First-principles data

| Compound | Space group | System | Theory | Remark | Result |
|---|---|---|---|---|---|
| baddeleyite-type HfO2 | - | Rh_Hf, charge +2, spin 3/2, about C1 symmetry, nucleus: O with 1 Rh at 1.85 Å and 2 Hf at 2.25 to 2.45 Å, 1.85 Å from the atom with the most spin | r2SCAN on HSE06 geometries | a lower, rearranged state exists; in a test radical the isotropic part was over 25% off the all-electron value | ¹⁷O isotropic hyperfine coupling constant -20.3 MHz; electron–nuclear dipolar coupling constant T for ¹⁷O (A∥ = A_iso + 2T) 12.4 MHz |
| α-Al2O3 | R-3c | Y on Al's site next to a vacancy of Al, charge 0, spin 1/2, about C1 symmetry, nucleus: O with 4 Al at 1.84 to 2.01 Å, 2.51 Å from the atom with the most spin | DFT-HSE06 | a lower, rearranged state exists | ¹⁷O isotropic hyperfine coupling constant -14.2 MHz; electron–nuclear dipolar coupling constant T for ¹⁷O (A∥ = A_iso + 2T) -15.9 MHz; ¹⁷O NQCC 1.02 MHz; asymmetry of the EFG tensor 0.78; atomic spin population (Voronoi partitioning) 0.088 electrons; atomic s spin population ρs (PAW sphere) 0.002 electrons |
| rutile GeO2 | P4_2/mnm | Si_Ge-As_Ge, charge 0, spin 1/2, about C2v symmetry, nucleus: O with 2 Ge at 1.87 to 1.90 Å and 1 As at 1.95 Å, 1.95 Å from the atom with the most spin, mean of 2 alike | DD-PBE0 on HSE06 geometries | this charge is never the stable one | ¹⁷O isotropic hyperfine coupling constant -105 MHz; electron–nuclear dipolar coupling constant T for ¹⁷O (A∥ = A_iso + 2T) -16.1 MHz; ¹⁷O NQCC 8.34 MHz; atomic spin population (Voronoi partitioning) 0.098 electrons |
| magnesium oxide (MgO) | - | Ni_Mg, charge -1, spin 1/2, about D2h symmetry, nucleus: O with 5 Mg at 2.05 to 2.09 Å and 1 Ni at 2.15 Å, 2.15 Å from the atom with the most spin, mean of 2 alike | DFT-HSE06 | - | ¹⁷O isotropic hyperfine coupling constant -25.7 MHz; electron–nuclear dipolar coupling constant T for ¹⁷O (A∥ = A_iso + 2T) -4.10 MHz; ¹⁷O NQCC -0.90 MHz; asymmetry of the EFG tensor 0.02; atomic spin population (Voronoi partitioning) 0.019 electrons; atomic s spin population ρs (PAW sphere) 0.003 electrons |
| monoclinic O2Zr | - | V_O-Nb_Zr, charge 0, spin 1/2, on the O site with 4 Zr at a mean 2.21 Å, about C1 symmetry, nucleus: O with 1 Nb at 2.04 Å and 2 Zr at 2.07 to 2.14 Å, 2.04 Å from the atom with the most spin | DFT-HSE06 | - | ¹⁷O isotropic hyperfine coupling constant 1.91 MHz; electron–nuclear dipolar coupling constant T for ¹⁷O (A∥ = A_iso + 2T) -4.82 MHz; atomic spin population (Voronoi partitioning) 0.046 electrons; PAW-sphere p spin population of the atom 0.011 electrons |
| β-Ga2O3 | C2/m | Ca_Ga-Al_Ga, charge +1, spin 1, on the Ga site with 6 O at a mean 2.00 Å and the Ga site with 6 O at a mean 2.00 Å, about C1 symmetry, nucleus: O with 1 Ga at 1.92 Å, 1 Al at 1.96 Å and 1 Ca at 2.31 Å, 3.71 Å from the atom with the most spin | DD-PBE0 on HSE06 geometries | - | ¹⁷O isotropic hyperfine coupling constant -26.3 MHz; electron–nuclear dipolar coupling constant T for ¹⁷O (A∥ = A_iso + 2T) -63.1 MHz; ¹⁷O NQCC -14.1 MHz; atomic spin population (Voronoi partitioning) 0.844 electrons |
| bixbyite In2O3 | Ia-3 | O_i-Zr_In, charge 0, spin 1/2, on the In site with 6 O at a mean 2.19 Å, about C1 symmetry, nucleus: O with 1 Zr at 2.08 Å, 1 O at 2.09 Å and 2 In at 2.09 to 2.19 Å, 2.09 Å from the atom with the most spin | PBEsol on HSE06 geometries | this charge is never the stable one | ¹⁷O isotropic hyperfine coupling constant -53.6 MHz; electron–nuclear dipolar coupling constant T for ¹⁷O (A∥ = A_iso + 2T) -62.2 MHz; ¹⁷O NQCC -3.70 MHz; atomic spin population (Voronoi partitioning) 0.394 electrons |
| hafnium zirconium oxide (HfZrO4) | Pc | W_Hf-Al_Hf, polar orthorhombic phase, Hf and Zr in alternate (001) planes, charge 0, spin 1/2, about C1 symmetry, nucleus: O with 1 W at 1.94 Å, 1 Zr at 2.21 Å and 1 Hf at 2.24 Å, 1.94 Å from the atom with the most spin | PBEsol on HSE06 geometries | - | ¹⁷O isotropic hyperfine coupling constant 2.15 MHz; electron–nuclear dipolar coupling constant T for ¹⁷O (A∥ = A_iso + 2T) -8.65 MHz; ¹⁷O NQCC 3.32 MHz; atomic spin population (Voronoi partitioning) 0.067 electrons |
| rutile O2Ti | - | Pt_Ti, charge +1, spin 1/2, about C1 symmetry, nucleus: O with 1 Pt at 1.90 Å and 2 Ti at 2.12 to 2.15 Å, with the most spin | PBEsol on HSE06 geometries | - | ¹⁷O isotropic hyperfine coupling constant -14.1 MHz; electron–nuclear dipolar coupling constant T for ¹⁷O (A∥ = A_iso + 2T) -53.0 MHz; ¹⁷O NQCC 5.39 MHz; atomic spin population (Voronoi partitioning) 0.345 electrons |
| A-type La2O3 | - | O_i-Ge_La, charge +2, spin 1/2, about C1 symmetry, nucleus: O with 1 O at 1.32 Å and 5 La at 2.61 to 3.20 Å, 1.32 Å from the atom with the most spin | PBEsol on HSE06 geometries | - | ¹⁷O isotropic hyperfine coupling constant -14.4 MHz; electron–nuclear dipolar coupling constant T for ¹⁷O (A∥ = A_iso + 2T) -56.1 MHz; ¹⁷O NQCC -13.5 MHz; atomic spin population (Voronoi partitioning) 0.328 electrons |